DFT results

rubidium potassium manganese fluoride RbK2Mn2F7 in I4/mmm | HISS (remark: not the ground state) | theoretical maximum bandgap in the neighbourhood of the Fermi energy: 5.034 eV | theoretical energy of the lowest unoccupied state relative to the highest occupied state: 5.034 eV | max. atomic spin moment m_s: 4.455 μB
CuCNS in P63mc, Sn substituting for S, 1 in 8 | PBEsol | max. atomic spin moment m_s: 0.009 μB
intermetallic Ti4Ta4W3 in C2/m, (110) slab, t_film = 13.4 Å | r2SCAN | surface energy γ: 2.72 J m⁻²
strontium tin lead oxide Sr8SnPbO12 in R-3 | optPBE-vdW | volume: 16.3 Å³/atom
vanadium nickel selenide VNi3Se4 in P-43m, vanadium-site Ta (Ta_{V}), 1/4 substitution | AM05 | D(E) averaged from about 0.4 eV below to about 0.4 eV above E_F: 0.870 states/eV per atom
intermetallic Ta7V6 in R-3m, (10-11) slab, t_film = 4.3 Å | r2SCAN | electron work function: 4.09 eV
HLa2LiO3 in Immm, (010) slab, t_film = 9.3 Å | PBEsol | valence band maximum below the vacuum level: 3.55 eV
Cd6SeTe5 in I222 | HSE06 | theoretical bandgap energy: 0.91 eV
Mo4AlGeC2 in P-6m2 | rSCAN | D(E) averaged from about 0.4 eV below to about 0.4 eV above E_F: 0.571 states/eV per atom
ordered WS1.5Te0.5 in C2/m | r²SCAN-L | electron effective mass: 0.60 m_0
intermetallic Hf5Ru4In in P4/mmm | r²SCAN+SOC | D(E) averaged from about 0.2 eV below to about 0.2 eV above E_F: 0.385 states/eV per atom
intermetallic BaCa2Au2 in Cmc21 | GAM | D(E) averaged from about 0.4 eV below to about 0.4 eV above E_F: 0.719 states/eV per atom
nickel germanide Ni3Ge2 in R-3m, (0001) slab, t_film = 18.3 Å | HISS | electron work function: 4.81 eV
zirconium platinum germanide ZrPt7Ge2 in I4/mmm, (100) slab, t_film = 6.0 Å | HSE06 | electron work function: 4.93 eV
intermetallic HfZr2Ni3Ga3 in Amm2 | r2SCAN | E_form: -0.69 eV atom⁻¹
Sr3In4Ga2 in C2/m, (010) surface, 4.9 Å film | r2SCAN | D(E) averaged from about 0.2 eV below to about 0.2 eV above E_F: 0.605 states/eV per atom